DFT results

Calculations on tetragonal MgTaRh2 intermetallic (I4/mmm) with DFT-PBEsol (remark: without LO-TO splitting) yield a maximum zone-center phonon frequency (no LO-TO splitting) of 330 cm-1.

With LAK, we obtain for a Cl-on-S substitution (Cl_S) (next to 3 Sn) in monoclinic HfSnS2Se2 (C2/m) (1 in 8) (remark: doubtful: it includes the strain energy of another functional's geometry) a substitution energy E_sub of -0.3 eV.

Calculations on orthorhombic Sc3SeS2(100) surface (Immm) (3.7 Å film) with HSE12s yield a calculated VBM–CBM gap of 0.0 eV.

Calculations on a (001)-oriented film of CeTeCl (about 8 Å thick, with Se for the outermost Te) with DFT-PBEsol yield a ⟨d_NN⟩ of 3.032 Å, a separation of the outermost nuclei along the surface normal of 5.540 Å and a separation between a replacement atom and the closest atom in the rest of the thin film of 3.224 Å.

Calculations on trigonal NaFeO6I (P312) with DFT-PBEsol yield a bulk modulus K of 61 GPa.

Calculations on CaZn3Ga (I4mm) with DFT-r2SCAN yield a cell volume per atom of 19 Å³ per atom.

With WC, we obtain for Nb10MoWSn4 (I-42m) a DOS near E_F (about ±0.4 eV) of 1.024 states/eV per atom.

Calculations on the (010) surface of CdHg2Zn2Se5 (Imm2) (8.3 Å film) with DFT-HSE06 yield a ⟨d_NN⟩ of 2.511 Å, a z_max − z_min of the slab's atomic positions of 7.028 Å and a min. internuclear distance of 2.410 Å.

Calculations on a Bi-on-Sn substitution (Bi_Sn) (site 1 of 2) in orthorhombic lead tin telluride (PbSn3Te4) (Cmmm) (1 in 12) with DFT-r2SCAN yield a substitution energy E_sub of 0.8 eV.

Calculations on neutral Sb on the S site (Sb_S) (site 1 of 2) in triclinic Sb6S2Se3Te4 (P1) (30-atom cell) with DFT (LDA) yield a calculated electronic gap between occupied and empty levels of 0.000 eV.

With DFT-r2SCAN, we obtain for a neutral Al vacancy (site 2 of 3) in Sr2Zn3InAl4 (P-4m2) (30-atom cell) a mean radial displacement of the defect's first coordination shell (positive outward) of -0.026 Å and a displacement d_max of the most displaced host atom of 0.113 Å.

Calculations on tetragonal hafnium zirconium carbide (Hf3Zr2C5) (I4/mmm) with DFT-PBEsol yield an enthalpy of formation of -1.0 eV atom⁻¹.